Q: What does r²SCAN+rVV10 give for Pca2₁ HfO2 ((111) film, +3% biaxial strain, single domain, axis 1 = long axis, axis 3 ∥ P (fluorite reference)) (remark: not checked against measurements)?
A: The elastic constant C44 is 86 GPa, the elastic constant C55 is 56 GPa and the elastic constant C66 is 108 GPa.